Computed values

alpha-PtO2 in P-3m1, sheet, 2 layers by PET-MAD-S 1.6+D3(BJ) (machine-learned potential) => energy of cleavage 0.45 J/m²
HfTe2, neutral tellurium-on-hafnium antisite (Te_Hf) in a sheet, tellurium-rich, 36 atoms/cell by PET-OMAD-S (machine-learned potential) => E_f 0.95 eV
CsSrBr3 in Pnma, (100) surface, 8.4 Å film by HSE06@PBE => calculated smallest direct gap 5.346 eV
wurtzite GaP (11-20) surface in P6_3mc, 3.9 Å slab by PBE => E_vac − E_VBM 5.78 eV [expt.: GaP (F-43m): ionisation energy = 5.83 eV (photothreshold)]
2H-InSe in P6_3/mmc, cadmium replacing indium (Cd_In), doped at 1 in 16, biaxially strained by -4.5% in the (0001) plane by LDA (remark: doubtful) => total magnetic moment per cell 0.001 Bohr magnetons, maximum spin magnetic moment on a single atom 0.000 Bohr magnetons
NiCu2 (111) surface in Fm-3m, 15.9 Å slab by LDA (remark: doubtful: it includes the strain energy of another functional's geometry) => specific surface energy 1.32 J/m²
Pt2In3Al in Cmmm, (010) surface, 12.5 Å film by PET-OMat-S (machine-learned potential) => specific surface energy 0.91 J/m²
Sr2TiNbO6 in I4/m, calcium replacing strontium (Ca_Sr), 1 out of 6 by SCAN => density of electronic states g(E) within roughly 0.4 eV on either side of the Fermi level 0.219 states/eV per atom
RuAuGe2 (100) surface in Pmn2_1, 5.5 Å slab by PW91 (remark: doubtful: it includes the strain energy of another functional's geometry) => specific surface energy 1.13 J/m²
NiSO in R3m, nanosheet, 1L by PBE+D2 (remark: doubtful) => E_vac − E_VBM 5.53 eV
W2MoSi6 in C2/m by LDA => density of electronic states g(E) within roughly 0.4 eV on either side of the Fermi level 0.133 states/eV per atom
Sb4SeSTe4, nanosheet by PBE => calculated bandgap 0.86 eV
CoCu2 (100) surface in I4/mmm, 6.1 Å slab by PET-OMat-S (machine-learned potential) => specific surface energy 1.93 J/m²
Ge5Si in Imm2, (010) surface, 18.2 Å film, hydrogen-capped by HSE06@PBE => calculated smallest direct gap 1.420 eV
TiS2, neutral sulfur vacancy (V_S) in a sheet, titanium-rich, 48 atoms/cell by MACE-MPA-0+D3(BJ) (machine-learned potential) => E_f -0.39 eV
MgGeP2 in I-42d by r2SCAN => elastic modulus C44 51.34 GPa, Poisson's ratio from the Hill-averaged bulk and shear moduli 0.288, polycrystalline longitudinal elastic wave velocity vl 6.328 km s⁻¹, transverse elastic wave velocity in the polycrystal 3.451 km s⁻¹, Debye temperature derived from elastic moduli 409.1 K
RuCuAl4 in I422 by r2SCAN => average volume per atom 15.1 Å³/atom
HfZrTiN3 in P3m1, V substituting for Ti, under +3% of biaxial strain in the (0001) plane, 1 in 4 by PBEsol => density of electronic states g(E) within roughly 0.4 eV on either side of the Fermi level 0.385 states/eV per atom
θ-TaN by PBEsol => density of electronic states g(E) within roughly 0.4 eV on either side of the Fermi level 0.064 states/eV per atom
chalcopyrite CuGaSe2 (110) surface in I-42d, 5.9 Å slab by PET-OMAD-S (machine-learned potential) => specific surface energy 0.35 J/m²
Hf3CoRu2B3 in Amm2 by SevenNet-0 (machine-learned potential) => G_Hill 68.46 GPa, VRH-averaged elastic modulus E 186.0 GPa, maximum zone-centre vibrational frequency of the computational cell 487.5 cm^-1, energy of mixing ΔE_mix (reference states: HfRuB and HfCoB, both in space group P-62m) 13.26 meV atom⁻¹
Cu, substitutional gold impurity (Au_Cu), 1 out of 27 by PBE (remark: doubtful: it includes the strain energy of another functional's geometry) => ΔE_sub -0.05 eV
Ag in Fm-3m by PBEsol => density of electronic states g(E) within roughly 0.2 eV on either side of the Fermi level 0.274 states/eV per atom, Fermi velocity averaged over the Fermi surface 13.98 10⁵ m/s
SrAg2Si2 (100) surface in I4/mmm, 6.5 Å slab by LDA => specific surface energy 1.20 J/m²
TiVO4 (010) surface in Cmmm, 13.1 Å slab by PBEsol => calculated bandgap 0.00 eV
Mg2Cd3HgTe6 in C2 by r2SCAN => density 5.380 g/cm³, average nearest-neighbor distance 2.817 angstrom, a 6.539 angstrom, unit-cell parameter b 19.52 angstrom, c 6.539 angstrom, β angle of the conventional unit cell 90.00 degrees
bct In (001) surface, 15.7 Å slab by r2SCAN => average nearest-neighbor distance 3.282 angstrom, extent of the slab's atomic coordinates along the surface normal 13.52 angstrom, minimum atomic pair distance r_min 3.270 angstrom
PbSnSSe (11-20) surface in R3m, 4.3 Å slab by optB88-vdW => CBM depth below vacuum 3.60 eV
AgCl, (001) film, about 11 Å thick, with Na for the outermost Ag by PBEsol => average nearest-neighbor distance 2.720 angstrom, height difference Δz between the highest and lowest atoms 8.382 angstrom, nearest-neighbour distance from a substitution site to the rest of the slab 2.724 angstrom
awaruite (Ni3Fe), (111) surface, 6.0 Å slab by PW91 (remark: doubtful) => spin polarization P close to the Fermi level -52.22 %
KLiSnN2 in P-4m2 by WC => G_Hill 20.75 GPa, VRH-averaged elastic modulus E 55.57 GPa, elastic modulus C11 132.3 GPa, elastic modulus C12 35.88 GPa
Mg3Zn5S8 in Pm by r2SCAN (remark: doubtful: it includes the strain energy of another functional's geometry) => enthalpy of formation -1.21 eV/atom